DFT results

[DFT-LDA] AgCu₇PbN₃ in Cm, #8, closely spaced dopants (remark: doubtful: it includes the strain energy of another functional's geometry): pair binding energy (negative = bound) = -1.088 eV
[DFT (r2SCAN)] K₄Ta₂Sb₂O₁₁N in Pm, #6, well-separated dopants (remark: doubtful: it includes the strain energy of another functional's geometry): pair binding energy (negative = bound) = -0.561 eV
[DFT (r2SCAN)] Si9C8As in Cm, middle pair (remark: doubtful): pair binding energy (negative = bound) = -1.125 eV
[DFT (PBE)] Si6ON7 in Pm, close pair (remark: doubtful: it includes the strain energy of another functional's geometry): pair binding energy (negative = bound) = -2.189 eV
[PET-OMAD-S (machine-learned potential)] Pd₂Ga₉Pb in P1, #1, closely spaced dopants: pair binding energy (negative = bound) = -1.293 eV
[DFT-LDA] Ge₁₁AsSi₄ in Cm, #8, closely spaced dopants (remark: doubtful: it includes the strain energy of another functional's geometry): pair binding energy (negative = bound) = 0.045 eV
[PET-MAD-S 1.6 (machine-learned potential)] Ti2Sn2AsSe7 in Cm, close pair (remark: doubtful: it includes the strain energy of another functional's geometry): pair binding energy (negative = bound) = -0.482 eV
[DFT-LDA] W₉Ga₂Si₁₆ in P1, #1, well-separated dopants (remark: doubtful: it includes the strain energy of another functional's geometry): pair binding energy (negative = bound) = 0.152 eV
[MACE-MPA-0 (machine-learned potential)] MoWHO₅ in Imm2, #44, well-separated dopants: pair binding energy (negative = bound) = -0.054 eV
[PBE+D3(BJ)] W4PS5Se2 in Cm, middle pair: pair binding energy (negative = bound) = 0.161 eV
[PET-OMAD-S (machine-learned potential)] Ta2Nb13C6N9 in Cm, close pair: pair binding energy (negative = bound) = -0.002 eV
[PET-OMAD-S (machine-learned potential)] InGa₇As₇Se in P1, #1, middle one of the dopant pairs: pair binding energy (negative = bound) = 0.388 eV
[DFT (PBEsol)] Y₄Sc₂In₂SN₇ in Imm2, #44, well-separated dopants (remark: doubtful): pair binding energy (negative = bound) = 0.166 eV
[RPBE] Al₆InGeP₆As₂ in P1, #1, middle one of the dopant pairs (remark: doubtful: it includes the strain energy of another functional's geometry): pair binding energy (negative = bound) = -0.010 eV
[DFT (PBE)] Sc₆Ga₂CN₇ in R-3m, #166, middle one of the dopant pairs: pair binding energy (negative = bound) = -0.170 eV
[PET-OMAD-S (machine-learned potential)] Bi₇Sb in C2/m, #12, closely spaced dopants: pair binding energy (negative = bound) = 0.012 eV
[SevenNet-0 (machine-learned potential)] Ge₉Si₁₁P in P1, #1, well-separated dopants: pair binding energy (negative = bound) = -0.032 eV
[PBEsol+D3] In7Sb7S7P2Te12 in P1, close pair (remark: doubtful: it includes the strain energy of another functional's geometry): pair binding energy (negative = bound) = 0.596 eV
[RPBE] Ge₃Si₃SeN₇ in R3, #146, well-separated dopants (remark: doubtful: it includes the strain energy of another functional's geometry): pair binding energy (negative = bound) = 0.101 eV
[PW91] Si₆CN₇ in P3, #143, well-separated dopants (remark: doubtful: it includes the strain energy of another functional's geometry): pair binding energy (negative = bound) = -0.616 eV
[DFT (r2SCAN)] CoRu₇Ge₄Si₄ in P1, #1, well-separated dopants (remark: doubtful: it includes the strain energy of another functional's geometry): pair binding energy (negative = bound) = -0.053 eV
[vdW-DF] InGa7Sb8 in P-4m2, far pair (remark: doubtful: it includes the strain energy of another functional's geometry): pair binding energy (negative = bound) = 0.005 eV
[revPBE+D3(BJ)] In₂Ga₉GeAs₁₂ in P3m1, #156, middle one of the dopant pairs (remark: doubtful: it includes the strain energy of another functional's geometry): pair binding energy (negative = bound) = 0.145 eV
[DFT (r2SCAN)] GaSi₅N₈ in Pm, #6, closely spaced dopants (remark: doubtful: it includes the strain energy of another functional's geometry): pair binding energy (negative = bound) = 0.607 eV